Simulation summary

AlSiP$_3$(001) surface (Pnma), film 9.1 angstroms in thickness by r2SCAN meta-GGA → ionization potential 5.36 eV
SrCoAsO6 (P312), (11-20) surface, 4.9 Å film by HSE06 hybrid DFT → ionization potential 8.36 eV
In$_5$NP$_3$As(010) surface (Cm), film 6.1 angstroms in thickness by MS1 → ionization potential 5.21 eV
Sr2CuCrO3S (P4/nmm), (100) surface, 5.8 Å film by r2SCAN+rVV10 → ionization potential 3.25 eV
CdZn4Se3Te2 (Imm2), (010) surface, 4.2 Å film by HSE06 hybrid DFT → ionization potential 5.60 eV
ScIn4N5, (100) film, about 7 Å thick ({310} on the underlying cubic axes), with Y for the outermost In by v2-sregTM → ionization potential 3.44 eV
Bi$_2$MgO$_4$(010) surface (C2/m), film 8.4 angstroms in thickness by TASK → ionization potential 5.21 eV
AmCl$_3$(0001) surface (P6$_3$/m), film 4.1 angstroms in thickness by HSE03 → ionization potential 7.82 eV
BiKTe$_2$(11$\bar{2}$0) surface (R$\bar{3}$m), film 9.0 angstroms in thickness by r2SCAN+D4 → ionization potential 4.71 eV
Pb3SeTe2 (P4/nmm), (001) surface, 18.8 Å film by HSE06 hybrid DFT → ionization potential 4.73 eV
rhombohedral NaN$_3$(11$\bar{2}$0) surface, film 10.9 angstroms in thickness by HSE06 hybrid DFT → ionization potential 6.15 eV
AlAsSiS (P3m1), two-dimensional crystal, 3 ML by MS-PBEl (remark: doubtful) → ionization potential 5.87 eV
MoNCl$_3$ (P$\bar{1}$), two-dimensional crystal, 1 monolayer by HSE06 hybrid DFT → ionization potential 8.62 eV
AlBa$_2$LiS$_4$(001) surface (P2$_1$/m), film 15.6 angstroms in thickness by r2SCAN+D4 → ionization potential 4.30 eV
ScOI, S substituting for O (site 2 of 2) in a sheet, 1 in 8 by HISS (remark: doubtful) → ionization potential 6.79 eV
V$_3$SrO$_8$(110) surface (C2/m), film 9.3 angstroms in thickness by HSE06 hybrid DFT → ionization potential 6.55 eV
SrLaAgSe3 (P21/m), (001) surface, 9.7 Å film by r2SCAN meta-GGA → ionization potential 4.99 eV
ordered Sn$_{0.5}$Ge$_{0.5}$S$_{0.75}$Se$_{1.25}$, two-dimensional crystal by rev-vdW-DF2 (remark: doubtful) → ionization potential 6.25 eV
ordered Hf$_{0.6}$Ti$_{0.4}$S$_2$ (C2/m), two-dimensional crystal, 2 ML by r2SCAN+D3(BJ) → ionization potential 6.44 eV
scheelite LuLiF$_4$(101) surface, film 9.2 angstroms in thickness by OFR2 → ionization potential 7.63 eV
CdK$_2$GeSe$_4$(100) surface (I$\bar{4}$), film 11.3 angstroms in thickness by r2SCAN+rVV10 → ionization potential 5.67 eV
CuSe2Cl (P21/c), sheet, 5 layers by HISS+SOC → ionization potential 6.81 eV
NiAs-type BaO(10$\bar{1}$0) surface, film 6.5 angstroms in thickness by mBEEF → ionization potential 2.18 eV [lab value: BaO (Fm-3m): ionisation energy 5 eV (photoemission threshold)]
AlIn$_3$N$_3$P(010) surface (Cm), film 7.1 angstroms in thickness by HLE16 → ionization potential 5.24 eV
SnTeS$_4$ (Pmn2$_1$), two-dimensional crystal, 4 ML by PBEsol+D3(BJ) → ionization potential 5.90 eV
SnPbSSe(11$\bar{2}$0) surface (R3m), film 10.5 angstroms in thickness by r2SCAN meta-GGA (remark: doubtful: the cells may differ in a second way, such as a distortion that only some of them made, so their differences needn't come from the stated change) → ionization potential 4.48 eV
TiVO4 (I41md), (100) surface, 9.7 Å film by HSE06 hybrid DFT → ionization potential 5.45 eV
ScSiSe$_3$, Tl$_{Si}$ center in a sheet, 1 out of 8 by DFT-LDA → ionization potential 5.82 eV
GaSF, two-dimensional crystal by DFT (PBEsol) (remark: doubtful) → ionization potential 7.02 eV
GeRhTe$_3$ (R$\bar{3}$), two-dimensional crystal, 2 ML by r2SCAN meta-GGA → ionization potential 5.03 eV
CrBaO$_4$(110) surface (I4$_1$/amd), film 8.3 angstroms in thickness by r2SCAN meta-GGA → ionization potential 7.07 eV
RaO(11$\bar{2}$0) surface (P6$_3$/mmc), film 11.6 angstroms in thickness by r2SCAN+SOC → ionization potential 2.10 eV